Computed values

Sn2Ge13Si (No. 156) | PET-OMat-S (machine-learned potential) (remark: without LO-TO splitting) | highest Γ-point phonon frequency: 361 cm⁻¹
Bi2SnBa2 (No. 36) | PET-OMat-S (machine-learned potential) (remark: without LO-TO splitting) | highest Γ-point phonon frequency: 126 cm⁻¹
Fe3In (Pm-3n) | PET-OMat-S (machine-learned potential) (remark: without LO-TO splitting) | highest Γ-point phonon frequency: 255 cm⁻¹
CdAgCsTe2 (No. 119) | BLYP (remark: without LO-TO splitting) | highest Γ-point phonon frequency: 135 cm⁻¹